When a surface Ru atom (bonded to 6 Al and 4 Ru, and to N of the adsorbate; 0.3 Å above the adsorbate-free surface's top heavy atom; one of 2 alike) beside intact adsorbed Ti(NMe2)4 on clean RuAl(110) (adsorbate coverage of 1.00 per nm²) is calculated with PBEsol ΔSCF on r2SCAN+rVV10 geometries (remark: its lab check passed, but had no case like this), the ruthenium 3d5/2 core-electron binding energy shift (ΔCEBE) from the same level in the substrate is 0.32 eV.